Simulation summary

## monoclinic Ga$_2$B$_3$N$_3$As$_2$ [Cm, No. 8]
HSE06 results
formation energy per atom: -0.05 eV atom⁻¹